Calculated properties

1. hexagonal Co3Ru (P-6m2, hexagonal): PBEsol+DMFT largest lasting moment of a d shell in the paramagnet 0.734 μB, largest instantaneous moment of a d shell 1.615 μB, mass enhancement of the quasiparticles 1.919